Computed values

According to RPBE//rev-vdW-DF2, the reaction Rh(Me-amd)(CO)2* → Rh(CO)2* + Me-amd* on Rh(111) precovered with 5.1 C2H5 per nm² (1.57 nm² cell, Me-amd: N,N'-dimethylacetamidinate) (remark: any barrier to entering the layer is left out; no saddle, and the path may rise further) has an energy of the proposed path's top relative to the gas-phase reactant of 3.82 eV.
According to RPBE//rev-vdW-DF2, the elementary step Mo((CH₃)₃CN)2(N(CH₃)₂)2(ads) → Mo((CH₃)₃CN)(N(CH₃)₂)2(ads) + (CH₃)₃CN(ads) on CH₃-precovered Mo(321) (5.4 CH₃ nm⁻²) (lateral cell area: 1.67 nm²) (remark: the barrier may be far too high, as the path may not begin at the reactant's lowest pose; the layer rearranges into a higher form than its reference, and a lower one may exist; the search may have missed a lower arrangement of the layer; no saddle was found on the path) has an energy of the proposed path's top relative to the gas-phase reactant of 4.84 eV.
At the optB88-vdW//rev-vdW-DF2 level, the elementary step MoOCl₄* → MoCl₄* + O* on the Si termination of tetragonal MoSi₂(112) at 6.5 nm⁻² Cl precoverage (lateral cell area: 1.24 nm²) (remark: the same calculation in rev-vdW-DF2 missed its lab check on clean surfaces' barriers; the surface itself rearranges; the layer rearranges into a higher form than its reference, and a lower one may exist; may include a further rebuilding of the surface; the barrier may be far too high, as the top wasn't joined to the reactant; any barrier to entering the layer is left out; no saddle, as the path falls straight to the products) shows an energy of the proposed path's top relative to the gas-phase reactant of -0.70 eV.
According to r2SCAN+rVV10//rev-vdW-DF2, O₃* → O₂* + O* on Ru(0001) already carrying 2.9 × 10¹⁴ PF₃/cm² (lateral cell area: 1.02 nm²) (remark: the same calculation in rev-vdW-DF2 missed its lab check on clean surfaces' barriers; no saddle was found on the path) has an energy of the proposed path's top relative to the gas-phase reactant of -0.10 eV.